Simulation summary

| Crystal | System | Functional | Remark | Result |
|---|---|---|---|---|
| gaseous GeMe3(StBu) | name: (tert-butanethiolato)trimethylgermane | binary-encounter-Bethe (BEB) theory on Hartree-Fock orbitals with an ωB97M-V threshold | this method missed its lab check | peak value of the total electron ionisation cross-section Q_ion 26.4 Å² |
| gaseous VCpF | name: (cyclopentadienyl)fluorovanadium | binary-encounter-Bethe (BEB) theory on G0W0 levels//ωB97X-D3(BJ) | not checked against measurements | peak value of the total electron ionisation cross-section Q_ion 16.7 Å²; electron energy at the peak of the ionisation cross section 80 eV |
| gaseous [TaF5]2 | name: tantalum pentafluoride dimer | binary-encounter-Bethe (BEB) theory on G0W0 levels//ωB97X-D3(BJ) | not checked against measurements | peak value of the total electron ionisation cross-section Q_ion 18.3 Å²; electron energy at the peak of the ionisation cross section 120 eV |
| gaseous Ru(OAc)3 | name: tris(acetato)ruthenium | binary-encounter-Bethe (BEB) theory on G0W0 levels//ωB97X-D3(BJ) | not checked against measurements | peak value of the total electron ionisation cross-section Q_ion 29.8 Å²; electron energy at the peak of the ionisation cross section 86 eV |
| gaseous BCl2(acac) | name: (acetylacetonato)dichloroborane | binary-encounter-Bethe (BEB) theory on Hartree-Fock orbitals with an ωB97M-V threshold | this method missed its lab check | peak value of the total electron ionisation cross-section Q_ion 20.7 Å² |
| gaseous SiCl(SH) | name: chloro(sulfanyl)silicon | binary-encounter-Bethe (BEB) theory on Hartree-Fock orbitals with an ωB97M-V threshold | this method missed its lab check | peak value of the total electron ionisation cross-section Q_ion 10.4 Å² |
| gaseous Mg(thd) | name: (2,2,6,6-tetramethyl-3,5-heptanedionato)magnesium | binary-encounter-Bethe (BEB) theory on Hartree-Fock orbitals with an ωB97M-V threshold | this method missed its lab check | peak value of the total electron ionisation cross-section Q_ion 31.1 Å² |
| gaseous AlCl(OH)2 | name: chlorodihydroxoaluminium | binary-encounter-Bethe (BEB) theory on Hartree-Fock orbitals with an ωB97M-V threshold | this method missed its lab check | peak value of the total electron ionisation cross-section Q_ion 8.70 Å² |
| gaseous AlH3(NH3) | name: amminetrihydridoaluminium | binary-encounter-Bethe (BEB) theory on G0W0 levels//ωB97X-D3(BJ) | this method missed its lab check | peak value of the total electron ionisation cross-section Q_ion 7.89 Å² |
| gaseous C3H6 | name: propene | binary-encounter-Bethe (BEB) theory on G0W0 levels//ωB97X-D3(BJ) | this method missed its lab check | peak value of the total electron ionisation cross-section Q_ion 8.34 Å² |
| gaseous PdH | name: palladium monohydride | binary-encounter-Bethe (BEB) theory on G0W0 levels//ωB97X-D3(BJ) | not checked against measurements | peak value of the total electron ionisation cross-section Q_ion 7.64 Å²; electron energy at the peak of the ionisation cross section 74 eV |
| gaseous MeSH | name: methanethiol | binary-encounter-Bethe (BEB) theory on G0W0 levels//ωB97X-D3(BJ) | this method missed its lab check | peak value of the total electron ionisation cross-section Q_ion 7.54 Å² |
| gaseous InClBr | name: bromochloroindium | binary-encounter-Bethe (BEB) theory on Hartree-Fock orbitals with an ωB97M-V threshold | this method missed its lab check | peak value of the total electron ionisation cross-section Q_ion 10.9 Å² |
| gaseous GaMe2(NSi2H6) | name: (disilylamido)dimethylgallium | binary-encounter-Bethe (BEB) theory on G0W0 levels//ωB97X-D3(BJ) | this method missed its lab check | peak value of the total electron ionisation cross-section Q_ion 20.3 Å² |
| gaseous GaMe(SMe) | name: (methanethiolato)(methyl)gallium | binary-encounter-Bethe (BEB) theory on Hartree-Fock orbitals with an ωB97M-V threshold | this method missed its lab check | peak value of the total electron ionisation cross-section Q_ion 13.0 Å² |
| gaseous PO | name: phosphorus monoxide | binary-encounter-Bethe (BEB) theory on G0W0 levels//ωB97X-D3(BJ) | this method missed its lab check | peak value of the total electron ionisation cross-section Q_ion 4.82 Å² |
| gaseous HfCl2(OH)2 | name: dichlorodihydroxohafnium | binary-encounter-Bethe (BEB) theory on G0W0 levels//ωB97X-D3(BJ) | not checked against measurements | peak value of the total electron ionisation cross-section Q_ion 14.9 Å²; electron energy at the peak of the ionisation cross section 76 eV |
| gaseous AuMe | name: methylgold | binary-encounter-Bethe (BEB) theory on G0W0 levels//ωB97X-D3(BJ) | not checked against measurements | peak value of the total electron ionisation cross-section Q_ion 10.5 Å²; electron energy at the peak of the ionisation cross section 72 eV |
| gaseous AlH2(OEt) | name: ethoxodihydridoaluminium | binary-encounter-Bethe (BEB) theory on G0W0 levels//ωB97X-D3(BJ) | this method missed its lab check | peak value of the total electron ionisation cross-section Q_ion 11.3 Å² |
| gaseous SiCpCl3 | name: trichloro(cyclopentadienyl)silane | binary-encounter-Bethe (BEB) theory on Hartree-Fock orbitals with an ωB97M-V threshold | this method missed its lab check | peak value of the total electron ionisation cross-section Q_ion 21.7 Å² |
| gaseous iPr | name: isopropyl radical | binary-encounter-Bethe (BEB) theory on G0W0 levels//ωB97X-D3(BJ) | this method missed its lab check | peak value of the total electron ionisation cross-section Q_ion 9.06 Å² |
| gaseous WOF4(OMe2) | name: (dimethyl ether)tetrafluorooxotungsten | binary-encounter-Bethe (BEB) theory on G0W0 levels//ωB97X-D3(BJ) | not checked against measurements | peak value of the total electron ionisation cross-section Q_ion 17.4 Å²; electron energy at the peak of the ionisation cross section 100 eV |
| gaseous CrO3 | name: chromium trioxide | binary-encounter-Bethe (BEB) theory on G0W0 levels//ωB97X-D3(BJ) | not checked against measurements | peak value of the total electron ionisation cross-section Q_ion 7.83 Å²; electron energy at the peak of the ionisation cross section 102 eV |
| gaseous GaMe2(iBu) | name: isobutyldimethylgallium | binary-encounter-Bethe (BEB) theory on Hartree-Fock orbitals with an ωB97M-V threshold | this method missed its lab check | peak value of the total electron ionisation cross-section Q_ion 19.8 Å² |